6-atom iron cluster supported on β-Si₃N₄(101̄0) bearing 4.5 NH₂ and 4.5 NH per square nanometre, lowest form found, unreacted with the surface; r2SCAN+rVV10 (remark: this method missed its lab check; rests on an intact structure that is metastable against reacting with the surface); energy required to break up into separate 4- and 2-atom clusters on the surface 3.83 eV; energy required to break up into separate 3- and 3-atom clusters on the surface 4.02 eV